When Na6Ag6Mn6Te11S [P31m] is calculated with r²SCAN+rVV10 (remark: not the ground state), the largest spin moment on one atom is 4.556 μB.